First-principles data

At the DFT-LDA level, the (1 0 0) facet of AlAg$_{3}$ (#12) (10.0 Å thin film) (remark: doubtful: it includes the strain energy of another functional's geometry) shows a surface energy of 1.34 J/m².
At the HSE06 hybrid DFT level, the (1 1 0) facet of HfY$_{4}$N$_{5}$ (#87) (10.7 Å thin film) shows a density of states within about 0.2 eV of the Fermi level of 0.236 states/eV per atom.
According to vdW-DF, the (11$\bar{2}$0) facet of LaBaNO (#160) (5.7 Å thin film) has an ionization energy of 1.67 eV.
At the r2SCAN meta-GGA level, Fe2Ni3Cu (P4/mmm) shows a density of states within about 0.4 eV of the Fermi level of 0.661 states/eV per atom, a spin polarisation near the Fermi level of -56.90 % and a largest spin moment on one atom of 2.868 μB.
According to r2SCAN+D3(BJ)-ATM, PdTi$_{2}$N (#194) has a theoretical band gap of 0.00 eV.
According to SCAN+rVV10, tin substituting for antimony (Sn$_{Sb}$) (next to 4 In) in AlIn$_{5}$P$_{3}$Sb$_{3}$ (#8) (1 in every 9 substituted) (remark: doubtful: it includes the strain energy of another functional's geometry) has a substitution energy of 0.67 eV.
At the DFT (PBEsol) level, a neutral vacancy on the zirconium sublattice (V$_{Zr}$) (next to 6 Al, 7 Au and 1 Ni) in Al$_{2}$Au$_{3}$NiZr$_{2}$ (#156) (32-atom host supercell, chemical potentials taken from the elemental phases) shows a formation energy of 2.92 eV.
At the HSE06 hybrid DFT level, silver substituting for palladium (Ag$_{Pd}$) in Bi$_{2}$PdSrO$_{6}$ (#146) (1 in every 4 substituted) shows a theoretical widest gap near the Fermi level of 0.668 eV.
According to r2SCAN+SOC, Ga$_{9}$Ag$_{2}$Mg$_{3}$ (#12) has a theoretical band gap of 0.00 eV.
According to r2SCAN meta-GGA, a neutral Al-on-Ni antisite in NiAl5 (I4/mcm) (48-atom cell) has a density of states within about 0.4 eV of the Fermi level of 0.281 states/eV per atom.
At the HSEsol level, a neutral Ir vacancy in Ru6IrAg (P4/mmm) (32-atom cell) shows a density of states within about 0.4 eV of the Fermi level of 1.029 states/eV per atom.
At the r2SCAN meta-GGA level, silicon substituting for aluminum (Si$_{Al}$) in Al$_{2}$FeRu (#225) (1 in every 16 substituted) (remark: doubtful: the cells may differ in a second way, such as a distortion that only some of them made, so their differences needn't come from the stated change) shows a substitution energy of -1.78 eV.